zinc-blende GaAs, As_Ga-Ga_As complex, charge -1, spin 1/2, about C3v symmetry, nucleus: As with 3 Ga at 2.46 Å and 1 As at 2.52 Å, with the most spin, mean of 3 alike / HSE06 (remark: this charge is never the stable one; the isotropic part lacks core polarization; in a test radical the isotropic part was over 25% off the all-electron value) / ⁷⁵As isotropic hyperfine coupling constant a_iso 270 MHz / axial component T of the As-75 hyperfine tensor (A∥ = a_iso + 2T) 45.8 MHz